Computed values

blue gold (In2Au), ε_biax = +2% in the (111) plane by DFT-PBEsol => density of states within about 0.2 eV of the Fermi level 0.351 states/eV per atom, mean Fermi velocity 11.25 10⁵ m/s, Drude plasma energy (mean over directions) 7.198 eV, Drude plasma energy (in the basal plane) 7.267 eV, Drude plasma energy (along c) 7.059 eV, resistivity times mean free path, ρλ (mean over directions) 11.68 10⁻¹⁶ Ω m²
epsilon-tantalum nitride [P-62m] by DFT (r2SCAN) => density of states within about 0.2 eV of the Fermi level 0.085 states/eV per atom
hcp magnesium, under biaxial strain of +1.5% in the (0001) plane, other dimensions fixed by DFT-PBE => density of states within about 0.2 eV of the Fermi level 0.433 states/eV per atom, mean Fermi velocity 9.518 10⁵ m/s, Drude plasma energy (mean over directions) 7.839 eV, Drude plasma energy (in the basal plane) 7.656 eV, Drude plasma energy (along c) 8.193 eV, resistivity times mean free path, ρλ (mean over directions) 9.519 10⁻¹⁶ Ω m²
Hf2TaWN2 [P4mm] by DFT-PBEsol => density of states within about 0.2 eV of the Fermi level 0.827 states/eV per atom, shear modulus (Hill average) 64.93 GPa, Young's modulus (Hill average) 173.3 GPa, elastic constant C11 351.4 GPa, elastic constant C12 224.3 GPa, elastic constant C13 126.5 GPa
cubic trivanadium silicide, lattice parameters set to V3Co values by DFT (r2SCAN) => density of states within about 0.2 eV of the Fermi level 1.393 states/eV per atom
AlRu2Mo [Fm-3m] by DFT-PBE => density of states within about 0.2 eV of the Fermi level 0.992 states/eV per atom, mean Fermi velocity 2.347 10⁵ m/s
L11 CuPt [R-3m], under biaxial strain of +3% in the (0001) plane, other dimensions fixed by DFT-PBEsol (remark: doubtful) => density of states within about 0.2 eV of the Fermi level 0.485 states/eV per atom
ordered Hf0.75Zr0.25N [P-6m2] by DFT-PBEsol (remark: doubtful) => density of states within about 0.2 eV of the Fermi level 0.275 states/eV per atom
SnPtAuIn [P3m1] by DFT (r2SCAN) => density of states within about 0.2 eV of the Fermi level 0.416 states/eV per atom, mean Fermi velocity 9.033 10⁵ m/s
HfVNb2N4 [P-6m2] by DFT-PBE => density of states within about 0.2 eV of the Fermi level 0.268 states/eV per atom
titanium diantimonide [I4/mcm], ε_biax = +1.5% in the (001) plane by vdW-DF2 (remark: doubtful) => density of states within about 0.2 eV of the Fermi level 0.399 states/eV per atom
beta-brass (ZnCu) [Pm-3m], ε_biax = +2% in the (111) plane by DFT (LDA) => density of states within about 0.2 eV of the Fermi level 0.246 states/eV per atom, mean Fermi velocity 13.00 10⁵ m/s
AgRu3 [I4/mmm] by AM05 => density of states within about 0.2 eV of the Fermi level 1.268 states/eV per atom, mean Fermi velocity 3.726 10⁵ m/s
delta-titanium hydride [Fm-3m], ε_biax = -4.5% in the (001) plane by DFT (r2SCAN) => density of states within about 0.2 eV of the Fermi level 0.237 states/eV per atom, mean Fermi velocity 3.283 10⁵ m/s, Drude plasma energy (mean over directions) 3.301 eV, Drude plasma energy (in the basal plane) 3.462 eV, Drude plasma energy (along c) 2.951 eV, resistivity times mean free path, ρλ (mean over directions) 18.41 10⁻¹⁶ Ω m²
CoAl [Pm-3m], on the lattice of RuAl by rev-vdW-DF2 => density of states within about 0.2 eV of the Fermi level 0.598 states/eV per atom, mean Fermi velocity 2.660 10⁵ m/s, largest spin moment on one atom 0.000 μB, Drude plasma energy (mean over directions) 3.669 eV, resistivity times mean free path, ρλ (mean over directions) 17.85 10⁻¹⁶ Ω m²
β-Sn [I41/amd], +2% biaxial strain in the (001) plane by DFT (r2SCAN) => density of states within about 0.2 eV of the Fermi level 0.461 states/eV per atom, mean Fermi velocity 13.14 10⁵ m/s, Drude plasma energy (mean over directions) 9.002 eV, Drude plasma energy (in the basal plane) 9.306 eV, Drude plasma energy (along c) 8.363 eV, resistivity times mean free path, ρλ (mean over directions) 8.708 10⁻¹⁶ Ω m²
rock-salt NbC [Fm-3m] by DFT (r2SCAN) => density of states within about 0.2 eV of the Fermi level 0.354 states/eV per atom, mean Fermi velocity 8.416 10⁵ m/s, Drude plasma energy (mean over directions) 7.657 eV, resistivity times mean free path, ρλ (mean over directions) 7.162 10⁻¹⁶ Ω m²
Ni2Ca [Fd-3m], lattice parameters set to CaPd2 values by DFT-PBEsol => density of states within about 0.2 eV of the Fermi level 1.038 states/eV per atom, spin polarisation near the Fermi level -18.29 %, largest spin moment on one atom 0.202 μB, Drude plasma energy (mean over directions) 2.784 eV, resistivity times mean free path, ρλ (mean over directions) 16.91 10⁻¹⁶ Ω m²
MoSi2-type Ti2Pd [I4/mmm], -1.5% biaxial strain in the (001) plane by DFT-PBEsol => density of states within about 0.2 eV of the Fermi level 0.666 states/eV per atom, mean Fermi velocity 3.961 10⁵ m/s, Drude plasma energy (mean over directions) 4.544 eV, Drude plasma energy (in the basal plane) 4.692 eV, Drude plasma energy (along c) 4.231 eV, resistivity times mean free path, ρλ (mean over directions) 10.93 10⁻¹⁶ Ω m²
Ga [Cmce], at 5 GPa by DFT (r2SCAN) => density of states within about 0.2 eV of the Fermi level 0.154 states/eV per atom, Drude plasma energy (mean over directions) 5.528 eV, resistivity times mean free path, ρλ (mean over directions) 21.32 10⁻¹⁶ Ω m²
NaSn [P4/mmm], on the lattice of NaBi by DFT (r2SCAN) (remark: doubtful: the k-mesh, or the interpolation on it, may be too coarse) => density of states within about 0.2 eV of the Fermi level 0.495 states/eV per atom
CoBe5 [F-43m] by DFT-PBEsol => density of states within about 0.2 eV of the Fermi level 0.458 states/eV per atom, shear modulus (Hill average) 140.8 GPa, Young's modulus (Hill average) 324.0 GPa, elastic constant C11 329.6 GPa, elastic constant C12 67.22 GPa, elastic constant C44 147.5 GPa
TiTaC2 [P-4m2], lattice parameters set to TaSiC2 values by DFT (r2SCAN) => density of states within about 0.2 eV of the Fermi level 0.309 states/eV per atom, mean Fermi velocity 6.043 10⁵ m/s
Ag2Sc [I4/mmm], lattice parameters set to ScCu2 values by DFT-PBEsol => density of states within about 0.2 eV of the Fermi level 0.323 states/eV per atom, mean Fermi velocity 5.646 10⁵ m/s